Simulation summary

r²SCAN+rVV10 run on isolated Ta adatom on monolayer WSe2 under 1.5% biaxial tensile strain finished: adatom–Se bond length (shortest) at the lowest-barrier diffusion transition state = 2.55 angstrom, Δz from the clean surface's topmost atom, at the saddle point of the hop with the lowest activation energy = 1.85 angstrom, Bader charge at the transition state of the lowest-barrier hop = 0.61 e, abs(μ_spin) on the adatom (Hirshfeld, easiest-hop saddle) = 3.49 μ_B